At the LAK with a full core hole on r2SCAN geometries level, an O atom (of a hydroxyl; neighbours Zn at 2.01 Å (which has 4 O), Zn at 2.09 Å (5 O), In at 2.21 Å (6 O); H at 0.974 Å; 0.97 Å from the defect) at interstitial H (charge +1; as a hydroxyl; nearest metals Zn at 2.3 Å, Zn at 2.5 Å, Zn at 2.5 Å, In at 2.6 Å and Ga at 2.7 Å) in amorphous In-Ga-Zn oxide (In:Ga:Zn = 1:1:4) (1 eV broadening, energy scale calibrated to ZnO's measured peak) (remark: not checked against measurements; a learned potential made the glass) shows a peak cross-section of the O K-edge absorption (1st of 2 peaks) of 1.35 Mb and a peak cross-section of the O K-edge absorption (2nd of 2 peaks) of 0.55 Mb.

According to DFT-r2SCAN, a missing nitrogen atom near the interface of Al0.25Ga0.75N coherently grown on GaN(0001) (6.0 Å into the Al0.25Ga0.75N from interface 1, the Ga face, (0001), of GaN against Al0.25Ga0.75N, at a site bonded to 1 Al + 3 Ga) (remark: one site in one model; one charge is only metastable; the same calculation in HSE06 missed its lab check) has a transition level above valence band of GaN (+1/0) of 2.60 eV and a transition level above valence band of GaN (0/-1) of 2.86 eV.

According to r2SCAN with HSE06 band edges, Hf-site Ir (Ir_{Hf}) in ferroelectric orthorhombic HfO2 (in the growth that favours it most, with chemical potentials relative to the elements of -0.66 eV for Ir and -9.15 eV for Hf) (remark: not checked against measurements) has a formation energy with Fermi level at valence band top (charge -3) of 12.63 eV and a formation energy with Fermi level in mid gap of 1.55 eV.

At the transition-state theory on RPBE//r2SCAN+rVV10 level, the etch step CHF3(g) → CHF2 (on 1 Pd) + F (on 3 Pd) (CHF3 breaking its C-F bond) on bare Pd(111) (1.05 nm² cell) (remark: not checked against measurements; its electronic state is in doubt) shows a log10 of the rate of crossing the barrier in s⁻¹ (from the gas at 1 Torr, per free site, 25 °C) of -39.8, a log10 of the rate of crossing the barrier in s⁻¹ (from the gas at 1 Torr, per free site, 250 °C) of -21.5 and a log10 of the rate of crossing the barrier in s⁻¹ (from the gas at 1 Torr, per free site, 600 °C) of -11.4.

At the scalar-relativistic r2SCAN level, an isolated Mg⁰–Cs⁰ atom pair (lowest electronic state found, the interaction energy over the bare nuclei's repulsion) (remark: not checked against measurements) shows a screening function (0.5 Å apart) of 0.0653, a screening function (0.6 Å apart) of 0.0468, a screening function (0.7 Å apart) of 0.0337, a screening function (0.8 Å apart) of 0.0240, a screening function (0.9 Å apart) of 0.0175 and a screening function (1 Å apart) of 0.0132.

At the DFT-PBEsol level, a-Mo48Si12C40 (melt-quenched) (remark: some light atoms bonded to each other; a learned potential made the glass) shows a shortest distance from Si to the nearest Si of 2.28 Å, a shortest distance from Si to the nearest C of 1.81 Å, a shortest distance from Si to the nearest Mo of 2.39 Å, a shortest distance from C to the nearest C of 1.34 Å, a shortest distance from C to the nearest Mo of 1.94 Å and a shortest distance from Mo to the nearest Mo of 2.47 Å.

According to r2SCAN-D4//ωB97X-D3(BJ), the gas-phase dissociative ionization e⁻ + V(OMe)3 → V(OMe)2 + OCH3⁺ (rearranged) + 2 e⁻ (remark: not checked against measurements) has a thermochemical threshold energy at 0 K of 10.86 eV.

At the r2SCAN+rVV10 level, B2H6 adsorbed on bare anatase TiO2(101) (coverage 0.86 per nm², intact) shows a net Bader charge on the adsorbate of 0.03 e and a vacuum level shift on adsorption of -0.29 eV.